crystal & case & method & remark & ¹⁷O quadrupolar coupling constant C_Q [MHz] \\
\hline
amorphous InGaZnO4 (cooled at 3 K/ps) & O atom (bonded to 1 In, 1 Ga and 2 Zn at 1.92 to 2.17 Å), defect-free, quenched sample 1 & LAK on r²SCAN geometries & such values missed their lab check; a learned potential made the glass & 1.69 \\